RuO2 (P42/mnm), rutile-type structure, in shear on (110) along [001], other stresses relaxed
functional: r²SCAN
remark: run without spin, though a magnetic state lies lower at the highest stress; past the peak, where the crystal may have given way; past the first instability in r2SCAN
elastic strain energy per atom at a shear strain of 29.3%: 356.2 meV/atom

hexagonal SiC (No. 186), 6H polytype, [2-1-10] uniaxial tension, all other stress components zero
functional: r²SCAN
energy relative to the unstrained structure at 15% tensile strain: 266.9 meV/atom
energy relative to the unstrained structure at 17.5% tensile strain: 344.6 meV/atom
energy relative to the unstrained structure at 20% tensile strain: 426.7 meV/atom
energy relative to the unstrained structure at 22.5% tensile strain: 511.6 meV/atom
energy relative to the unstrained structure at 25% tensile strain: 597.9 meV/atom
energy relative to the unstrained structure at 27.5% tensile strain: 684.4 meV/atom